DFT results

Task: estimate the GGA-PBEsol result for AgCu5Sn2 (#6) (+1% biaxial strain in the (010) plane) (remark: doubtful).
Answer: density of states within about 0.2 eV of the Fermi energy 0.281 states/eV per atom

Task: estimate the r²SCAN result for FePtCdPb (#99).
Answer: density of states within about 0.2 eV of the Fermi energy 0.702 states/eV per atom, average electron speed at the Fermi level 3.535 10⁵ m/s, spin polarization ratio near the Fermi energy -60.56 % and highest spin magnetic moment among all atomic sites 2.969 Bohr magnetons

Q: What does r²SCAN give for Sn2TiTaO6 (#25) (-1% biaxial strain in the (001) plane)?
A: The density of states within about 0.2 eV of the Fermi energy is 0.266 states/eV per atom, the E(ε) − E(0) is 1.709 meV per atom and the direction-averaged in-plane stress σip (positive for tension) is -1.916 GPa.

Task: estimate the GGA-PBE result for ZrWC2 (#25) (-3% uniaxial strain along [001]).
Answer: density of states within about 0.2 eV of the Fermi energy 0.738 states/eV per atom, average electron speed at the Fermi level 2.996 10⁵ m/s, E(ε) − E(0) 13.23 meV per atom and longitudinal stress in uniaxial tension (+) or compression (−) -11.76 GPa